First-principles data

Crystal, System, Method, Remark, ¹⁷O Fermi contact term [MHz], ¹⁷O dipolar hyperfine coupling T (A∥ = a_iso + 2T) [MHz], e²qQ/h for ¹⁷O [MHz], Voronoi spin population of the atom [electrons]
ferroelectric orthorhombic hafnia, "Al at the Hf position next to Ta at the Hf position (Al_Hf–Ta_Hf), charge -1, spin 1/2, about C1 symmetry, nucleus: O with 1 Ta at 2.04 Å and 2 Hf at 2.10 to 2.15 Å, 2.04 Å from the atom with the most spin", DD-PBE0 on HSE06 geometries, the electron may be partly the host's own, 3.63, -4.12, 2.66, 0.045